{"formula": "Ta4SnSe10", "sg": "R3m", "case": "+2.4% biaxial strain in the (0001) plane", "xc": "PBE+D3(BJ)", "remark": "doubtful", "mean density of states in a window of roughly ±0.4 eV centred on EF [states/eV per atom]": 0.626}
{"formula": "ordered Mn2In0.5Al0.5B2", "sg": "Cmmm", "case": "ferromagnetic order", "xc": "WC", "mean density of states in a window of roughly ±0.4 eV centred on EF [states/eV per atom]": 0.682, "spin polarization near EF [%]": 5.53, "highest spin magnetic moment among all atomic sites [Bohr magnetons]": 0.211}
{"formula": "CoNiSb6", "sg": "C2/m", "case": "-1% biaxial strain in the (001) plane", "xc": "DFT (PBEsol)", "mean density of states in a window of roughly ±0.4 eV centred on EF [states/eV per atom]": 0.395, "total energy per atom referenced to zero strain [meV/atom]": 2.266, "direction-averaged in-plane stress σip (positive for tension) [GPa]": -1.661}
{"formula": "VMo3Te2S6", "sg": "Pm", "xc": "DFT (r2SCAN)", "mean density of states in a window of roughly ±0.4 eV centred on EF [states/eV per atom]": 0.345}
{"formula": "TiTa2NbO8", "sg": "C2/m", "case": "on the lattice of TiV2NbO8", "xc": "BLYP", "mean density of states in a window of roughly ±0.4 eV centred on EF [states/eV per atom]": 0.542}
{"formula": "Tl2Pb2CuO6", "sg": "I4/mmm", "xc": "DFT (PBEsol)", "mean density of states in a window of roughly ±0.4 eV centred on EF [states/eV per atom]": 0.093}
{"formula": "hexagonal Laves phase TaCr2", "case": "(11-20) plane strained biaxially by +2.4%", "xc": "DFT (PBE)", "mean density of states in a window of roughly ±0.4 eV centred on EF [states/eV per atom]": 0.981, "total energy per atom referenced to zero strain [meV/atom]": 17.11, "direction-averaged in-plane stress σip (positive for tension) [GPa]": 8.048}
{"formula": "Ga2NAs", "sg": "Cm", "xc": "DFT (PBEsol)", "mean density of states in a window of roughly ±0.4 eV centred on EF [states/eV per atom]": 0.065}
{"formula": "NbSi6C7", "sg": "R3m", "case": "+1% biaxial strain in the (0001) plane", "xc": "DFT (PBE)", "mean density of states in a window of roughly ±0.4 eV centred on EF [states/eV per atom]": 0.173, "total energy per atom referenced to zero strain [meV/atom]": 3.493, "direction-averaged in-plane stress σip (positive for tension) [GPa]": 4.947}
{"formula": "Pd8In2Se", "sg": "P4/mmm", "case": "+6.75% shear strain between [100] and [001]", "xc": "LAK", "mean density of states in a window of roughly ±0.4 eV centred on EF [states/eV per atom]": 0.311}
{"formula": "ordered Ta0.25Nb0.75O2", "sg": "Cmmm", "case": "uniaxial [001] strain of +0.5%", "xc": "DFT (PBE)", "mean density of states in a window of roughly ±0.4 eV centred on EF [states/eV per atom]": 0.466}
{"formula": "Nb2TiTaO8", "sg": "Cm", "case": "on the lattice of Nb2TiVO8", "xc": "DFT-LDA", "mean density of states in a window of roughly ±0.4 eV centred on EF [states/eV per atom]": 0.265}